First-principles data

- nickel monoaluminide in Pm-3m, (6 -1 1) surface, unreconstructed, vicinal to Al-ended (100), second lowest-energy edge termination in PBEsol at midway chemical potentials, whose least coordinated atom is Al with 6 neighbours, stoichiometric: r2SCAN+rVV10 on rescaled PBEsol geometries (remark: not checked against measurements) E_surf (chemical potentials midway between the pure elements' limits) 2.4 J/m²
- polar o-ZrO2 co-doped on the cation sublattice with Y (6.25%) and Ta (6.25%), (001) film at 0% biaxial strain, one quasi-random Zr28Y2Ta2O64 cell, single domain, axis 1 the long one and 3 along the polarization as counted from fluorite: PBEsol (remark: not checked against measurements) elastic tensor component C44 80 GPa, elastic tensor component C55 82 GPa, elastic tensor component C66 118 GPa
- reaction HMe-amd* → Me-amd* + H* on Ni/Si-terminated NiSi(111), HMe-amd: N,N'-dimethylacetamidine, Me-amd: N,N'-dimethylacetamidinate: optB88-vdW//rev-vdW-DF2 (remark: not checked against measurements) ΔE_rxn (species adsorbed separately) -0.37 eV
- a-InGaZnO4 (low density, 4.75 g/cc), O atom (bonded to 1 In and 2 Ga at 1.81 to 2.05 Å), defect-free, quenched sample 1: HSE06 on r2SCAN geometries (remark: such values missed their lab check; a learned potential made the glass) NQCC C_Q for ¹⁷O 4.57 MHz
- the reaction Al(CH3)Cl* → Al(CH3)* + Cl* on Ru(0001): rev-vdW-DF2 (remark: this method puts whole depositions too far uphill) ΔE_rxn (species adsorbed separately) -0.44 eV
- the aqueous equilibrium [Zn(H2O)6]²⁺ + C5H5N ⇌ [Zn(C5H5N)(H2O)5]²⁺ + H2O, ligand, in any protonation state: pyridine: PBE0-D3(BJ)/SMD//B3LYP-D4 with 12 explicit outer waters (remark: the same calculation in ωB97M-V/SMD missed its lab check; the method's mean absolute error on like measurements is 2.2 log units) log10 of the association constant at 25 °C 3.8
- Ti2GaN MAX phase, r2SCAN structure: LAK ballistic conductance per unit area across the (0001) plane 0.475 ×10¹⁵ S/m², ballistic conductance per unit area across the (10-10) plane 0.479 ×10¹⁵ S/m², ballistic conductance per unit area across the (11-20) plane 0.476 ×10¹⁵ S/m², ballistic conductance per unit area across the (10-11) plane 0.497 ×10¹⁵ S/m²
- gaseous In2Br6 in the saturated vapor over solid InBr3, layered structure, space group C2/m, 2 formula units per primitive cell: rev-vdW-DF2 (remark: this method missed its lab check on differences between like compounds; melting and decomposition are ignored; the volume may be wrong, to judge by measurements; this functional's sublimation energies depend on the pseudopotentials) amount fraction at the temperature at which the equilibrium vapour pressure is 1 Torr 0.29
- rutile TiO2 with 2 Sc for Ti and 2 interstitial Li in 8 formula units, lowest arrangement found, stress-free, space group C2, the ideal rutile cell's axes a ≤ b: LDA (remark: the same calculation in PBEsol on the r2SCAN+rVV10 structure missed its lab check) aa component of the electronic dielectric tensor 5.79, optical dielectric constant along the b axis 5.95, cc component of the high-frequency dielectric tensor ε∞ 6.75
- gallium(III) arsenide in F-43m, interstitial Cu at the antiphase boundary on (110), after sliding sideways from the ideal structure, charge +1, relative to its lowest site in the bulk: r2SCAN (VASP) (remark: not checked against measurements) E_seg (7.0 Å from the fault midplane, coordinated by 3 As + 3 Ga) 0.017 eV, E_seg (7.8 Å from the fault midplane, coordinated by 3 As + 3 Ga) 0.026 eV, E_seg (9.0 Å from the fault midplane, coordinated by 4 Ga + 1 As) 0.221 eV
- NH2NH adsorbed on Ir(111) precovered with 1.9 (MeCp) per nm², 1.61 nm² cell: r2SCAN+rVV10//rev-vdW-DF2 (remark: the same calculation in rev-vdW-DF2 missed its lab check on clean surfaces; the clean surface's cell may differ in width) ΔE_ads relative to the clean surface (positive = weaker adsorption) 0.53 eV
- the gas-phase dissociative electron attachment e⁻ + IrCl2(OH) → IrCl2 + OH⁻: r2SCAN-D4//ωB97X-D3(BJ) (remark: not checked against measurements; a ground state's spin is unsure) thermodynamic energy threshold E_thr at 0 K 1.08 eV
- W (single atom) / free-standing pristine 1L 1T-TiS2: RPBE on r2SCAN+rVV10 geometries (remark: not checked against measurements; a trap on the path costs more to leave; assumes that the spin changes freely) barrier to cross the sheet from its landing position 0.60 eV
- carbon in Fd-3m, native C interstitial (C_i), charge +1, spin 1/2, about D2 symmetry, nucleus: C with 4 C at 1.55 to 1.58 Å, 2.57 Å from the atom with the most spin, mean of 4 alike: PBEsol on HSE06 geometries isotropic ¹³C hyperfine coupling constant 3.81 MHz, b(¹³C) (where A∥ = a + 2b) 0.86 MHz, N↑ − N↓ in the atom's Voronoi cell 0.005 electrons
- AlH2Cl adsorbed on CoAl(110) exposing both Al and Co atoms: detailed balance with unit sticking on optB88-vdW//rev-vdW-DF2 (remark: the same calculation in rev-vdW-DF2 missed its lab check on binding energies) log10(kd/s⁻¹) for desorption at 200 °C -18.9, log10(kd/s⁻¹) for desorption at 300 °C -12.9, log10(kd/s⁻¹) for desorption at 400 °C -8.7
- m-zirconium dioxide, F–H defect pair (F_O–H_i), charge +1, spin 1/2, on the O site with 3 Zr at a mean 2.09 Å, about C1 symmetry, nucleus: Zr with 6 O at 2.11 to 2.21 Å and 1 F at 2.23 Å, with the most spin: r2SCAN on HSE06 geometries (remark: not checked against measurements; this charge is never the stable one) ⁹¹Zr quadrupole coupling constant CQ -26.7 MHz